Computed values

Formula; Symmetry; System; Functional; Remark; Result
RuTi; Pm-3m; dissolved In, rich limits set by the pure elements or spontaneous vacancies, ignoring other compounds; RPBE on r2SCAN geometries; "the same calculation in r2SCAN missed its lab check; this route is in doubt"; "Q (V_Ru mechanism, equilibrium, Ru-rich, from the most stable site) 8.65 eV; equilibrium activation energy for diffusion by the Ti vacancy mechanism, relative to its most stable site (Ru-rich limit) 4.39 eV; equilibrium activation energy for diffusion by the Ru vacancy mechanism, relative to its most stable site (Ti-rich limit) 4.79 eV; Q (V_Ti mechanism, equilibrium, Ti-rich, from the most stable site) 6.46 eV"
Ru2Al3; I4/mmm; Be impurity, rich limits from the elemental reference phases or the onset of spontaneous vacancy formation, neglecting secondary compound phases; optB86b-vdW on r2SCAN geometries; the same calculation in r2SCAN missed its lab check; "Q (V_Ru mechanism, equilibrium, Ru-rich, from the most stable site) 7.10 eV; equilibrium activation energy for diffusion by the Al vacancy mechanism, relative to its most stable site (Ru-rich limit) 2.76 eV; equilibrium activation energy for diffusion by the Ru vacancy mechanism, relative to its most stable site (Al-rich limit) 3.26 eV; Q (V_Al mechanism, equilibrium, Al-rich, from the most stable site) 4.49 eV"
RuSi (ruthenium monosilicide); Pm-3m; Pd impurity, rich limits from the elemental reference phases or the onset of spontaneous vacancy formation, neglecting secondary compound phases; optB86b-vdW on r2SCAN geometries; "the same calculation in r2SCAN missed its lab check; may not be converged with the cell's size; this route is in doubt"; "Q (V_Ru mechanism, equilibrium, Ru-rich, from the most stable site) 4.65 eV; equilibrium activation energy for diffusion by the Si vacancy mechanism, relative to its most stable site (Ru-rich limit) 3.17 eV; equilibrium activation energy for diffusion by the Ru vacancy mechanism, relative to its most stable site (Si-rich limit) 4.05 eV; Q (V_Si mechanism, equilibrium, Si-rich, from the most stable site) 4.98 eV"